1. SrRa₃S₄ (Cmmm, No. 65): DFT (LDA) directionally averaged hole effective mass (harmonic mean) 0.600 m_e
2. HgSb₂F₈ (C2/m, No. 12): DFT-r2SCAN directionally averaged hole effective mass (harmonic mean) 1.852 m_e, highest phonon frequency at q = 0 for the cell used in the calculation 539.6 cm^-1
3. LaIBr2 (Cmc21): r2SCAN+D3(BJ) directionally averaged hole effective mass (harmonic mean) 0.799 m_e, highest phonon frequency at q = 0 for the cell used in the calculation 166.4 cm^-1, ΔH_mix relative to LaI₃ (Cmcm) and LaBr₃ (Cmcm) 9.020 meV per atom
4. LiNiBr4 (I-4): DFT-r2SCAN (remark: not the ground state) directionally averaged hole effective mass (harmonic mean) 1.207 m_e, maximum atom-resolved spin moment 1.712 μ_B